First-principles data

At the DFT-r2SCAN level, Y2FeCoGe4 in Amm2 shows a nearest neighbours (Co–Ge) of 2.24 Å, a nearest neighbours (Fe–Ge) of 2.30 Å and a nearest neighbours (Y–Ge) of 3.09 Å.

At the DFT-r2SCAN level, Ti2Co3Sn in P-3m1 shows a nearest neighbours (Ti–Co) of 2.52 Å and a nearest neighbours (Co–Sn) of 2.62 Å.

At the DFT-r2SCAN level, Ca6N3Br2Cl in P-3m1 shows a nearest neighbours (Ca–N) of 2.45 Å, a nearest neighbours (Ca–Cl) of 2.96 Å and a nearest neighbours (Ca–Br) of 3.08 Å.

At the r²SCAN+rVV10 level, C20H24BrNO3 in P1 shows a nearest neighbours (C–H) of 1.08 Å, a nearest neighbours (C–O) of 1.21 Å, a nearest neighbours (C–N) of 1.31 Å, a nearest neighbours (C–C) of 1.34 Å and a nearest neighbours (C–Br) of 1.90 Å.

According to DFT-r2SCAN, Ni5AlSi2 in Pbam has a nearest neighbours (Ni–Si) of 2.36 Å and a nearest neighbours (Ni–Al) of 2.38 Å.

According to DFT-r2SCAN, MgAg4Al2 in I4/mmm has a nearest neighbours (Ag–Al) of 2.74 Å and a nearest neighbours (Mg–Ag) of 2.74 Å.

At the DFT-r2SCAN level, Y4ScIn3 in R-3m shows a nearest neighbours (Y–In) of 3.14 Å and a nearest neighbours (Y–Sc) of 3.33 Å.

According to DFT-r2SCAN, HfMn4Zn in F-43m has a nearest neighbours (Mn–Mn) of 2.47 Å, a nearest neighbours (Hf–Mn) of 2.93 Å and a nearest neighbours (Mn–Zn) of 2.93 Å.

At the DFT-r2SCAN level, HfZr2Ni3PdAs4 in Pm shows a nearest neighbours (Ni–As) of 2.39 Å, a nearest neighbours (Pd–As) of 2.46 Å, a nearest neighbours (Zr–As) of 2.60 Å and a nearest neighbours (Hf–As) of 2.71 Å.

According to DFT-r2SCAN, ZrIrCuIn in F-43m has a nearest neighbours (Ir–In) of 2.80 Å, a nearest neighbours (Zr–Cu) of 2.80 Å and a nearest neighbours (Zr–Ir) of 2.80 Å.

According to DFT-r2SCAN, CsZn4Sb3O12 in R3 has a nearest neighbours (Sb–O) of 1.94 Å, a nearest neighbours (Zn–O) of 1.95 Å and a nearest neighbours (Cs–O) of 2.87 Å.

According to DFT-r2SCAN, Sc5Ni4Pd in P4/mmm has a nearest neighbours (Sc–Ni) of 2.73 Å and a nearest neighbours (Sc–Pd) of 2.83 Å.